Formula  Symmetry  Case  Theory  Result
SnSi3O8  Immm  -  DFT-r2SCAN  unit-cell edge length a 5.635 Å; length of lattice vector b 6.039 Å; c lattice constant 6.246 Å
Cd3Hg3SSe5  P3m1  Te on the Se site (TeSe) (site 3 of 5), 1 in 15  DFT-r2SCAN  unit-cell edge length a 4.345 Å; c lattice constant 21.30 Å; mean dopant-site bond length (CN = 4) 2.805 Å; change in average atomic volume 1.102 %